Computed values

Task: estimate the PET-OMat-S (machine-learned potential) result for InGaAlN₃ in Imm2.
Answer: lowest optical phonon at the zone centre (negative if imaginary) 128.8 cm⁻¹